Calculated properties

formula; theory; remark; static relative permittivity
amorphous Si₀.₉₅Zr₀.₀₅O₀.₀₇N₁.₂₉; r²SCAN; a learned potential made the glass; 9.15